Calculated properties

monoclinic InNbSe₂Te₂ [P2/m], Cl on the Te site (Cl_Te), 1 in 8
functional: PBE+D3(BJ)
density of states within about 0.4 eV of the Fermi level: 0.419 states/eV per atom

tetragonal GaP [I-4m2], neutral interstitial P (Pᵢ), under +1.2% of biaxial strain in the (001) plane, 32-atom cell, P-rich
functional: DFT (LDA)
remark: doubtful: it includes the strain energy of another functional's geometry
defect formation energy: 3.14 eV

trigonal TiW₃Al₂C₂ [P3m1]
functional: DFT-PBE
density of states within about 0.2 eV of the Fermi level: 0.402 states/eV per atom

(010)-oriented orthorhombic AgAu₂ surface [Immm], 4.1 Å film
functional: PBE+D3(BJ)
work function: 4.92 eV